We ran DFT (r2SCAN) on vanadium replacing Al in Ga7AlAs8 in #216 (an ordered alloy) and found that its Q_Bader(V), q = 0 is 1.23 e and its Q_Bader(V), q = -1 is 1.12 e.

When vanadium replacing Al in YAl3N4 in #8 (an ordered alloy, on the 2a site with 4 N neighbours at a mean 1.95 Å) is calculated with DFT (r2SCAN), the Q_Bader(V), q = +2 is 1.99 e, the Q_Bader(V), q = +1 is 1.85 e, the Q_Bader(V), q = 0 is 1.65 e and the Q_Bader(V), q = -1 is 1.34 e.

When vanadium (V, which isn't a vacancy) on Al's site in MgAl2O4 spinel in Fd-3m is calculated with DFT (r2SCAN), the Q_Bader(V), q = +2 is 2.41 e, the Q_Bader(V), q = +1 is 2.22 e, the Q_Bader(V), q = 0 is 1.91 e and the Q_Bader(V), q = -1 is 1.44 e.